Calculated properties

formula; symmetry; system; functional; remark; result
Sc4Pt2Ag; R-3m; (10-11) surface, 3.9 Å film; r2SCAN meta-GGA; doubtful: it includes the strain energy of another functional's geometry; surface formation energy 1.3 J m⁻²
Ag3Zr3S8; R-3m, #166; In dopant on an Ag site (In(Ag)) (6-fold site), 1 out of 6; r2SCAN+SOC; -; substitution energy -2.6 eV
Rb2GeClBr3; Immm, #71; (100) surface plane, 10.3 Å thick; PBEsol+D3(BJ); doubtful: it includes the strain energy of another functional's geometry; surface formation energy 0.3 J m⁻²
Sc3Y5As8; R-3m, #166; -; PET-OMAD-S (machine-learned potential); -; "C44 67.98 GPa; polycrystalline Poisson's ratio ν (Hill average) 0.235; aggregate compressional wave velocity V_P 5.169 km s⁻¹; polycrystalline shear wave velocity 3.041 km s⁻¹; Debye temperature from elastic constants 356.6 K"